Calculated properties

r2SCAN+rVV10 predicts that GeSbF5 (P1) has an energy spacing of the two uppermost valence bands of 0.16 eV.

r²SCAN gives CuAu4Zn2Sn (#166) a minimum gold–zinc bond distance d_min of 2.63 angstrom, a minimum copper–gold bond distance d_min of 2.71 angstrom and a minimum gold–tin bond distance d_min of 2.91 angstrom.

HSE06 gives CeCd3P3 (#194) a calculated smallest valence-to-conduction band separation at the same k-point of 1.16 eV.

r²SCAN predicts that Na3NpS4 (#13) has a largest on-site spin moment (sphere-integrated) of 2.39 μ_B.

HSE06 gives C4H14O8P2Zn (C2/c) a calculated smallest valence-to-conduction band separation at the same k-point of 7.21 eV and a calculated fundamental gap including spin–orbit effects of 7.18 eV.

HSE06 gives Cu2GaTe2S (Cc) a calculated fundamental gap including spin–orbit effects of 0.00 eV.

r²SCAN predicts that tricalcium uranate (#14) has an effective hole mass 11° away from the [10−1] direction of 1.9 mₑ, a hole effective mass along b of 2.3 mₑ and an effective hole mass 25° away from the [101] direction of 8.5 mₑ.

r²SCAN gives Sc5ZnIn3 (#193) a magnitude of the In quadrupole coupling constant of 173 MHz and a highest zero-field quadrupole resonance frequency of the In nuclei of 28.2 MHz.

r²SCAN gives NaCuF2 (#166) a minimum copper–fluorine bond distance d_min of 1.81 angstrom and a minimum sodium–fluorine bond distance d_min of 2.24 angstrom.

r²SCAN predicts that DyRh2Si2 (#139) (remark: 4f levels left out) has a calculated E_g of 0.00 eV.

r²SCAN gives Sn2Ta2O7 (Fd-3m) a mean Bader basin volume V_Bader of Sn of 18.6 Å3, a mean Bader basin volume V_Bader of Ta of 9.1 Å3 and a mean Bader basin volume V_Bader of O of 13.5 Å3.

r2SCAN+U+rVV10 shifted to the HSE06 gap predicts that PaVI6 (#162) has an ordinary refractive index at 589 nm of 2.10 and a refractive index n_c at 589 nm of 2.27.

r²SCAN predicts that Mg8InSn4 (Pm-3m) has a bare Drude plasma energy of 4.15 eV, a lowest bulk plasmon energy of 11.97 eV, a solar absorptance α_s (opaque) of 44 %, a light transmittance τ_v of a 10 nm layer of 14 % and an average interband contribution to Im(ε) in the 800–2500 nm range of 18.

HSE06 gives C20H20CoN6O10 (P-1) a calculated E_g of 2.48 eV.

r2SCAN+rVV10 gives Rb2PtI4Br2 (#139) a main component V_zz of the EFG tensor at Rb of -0.38 ×10²¹ V/m², an asymmetry parameter η of the Rb EFG tensor of 0.00, a magnitude of the Rb quadrupole coupling constant of 1.24 MHz, a highest zero-field quadrupole resonance frequency of the Rb nuclei of 0.618 MHz, a main component V_zz of the EFG tensor at I of 80.7 ×10²¹ V/m² and an asymmetry parameter η of the I EFG tensor of 0.00.

r²SCAN predicts that SrLaGaGe (#38) has an optical absorption per unit volume of a small spherical particle in water between 400 and 700 nm of 14 μm²/μm³ and an optical absorption per unit volume of a small spherical particle in water between 700 and 1350 nm of 5.4 μm²/μm³.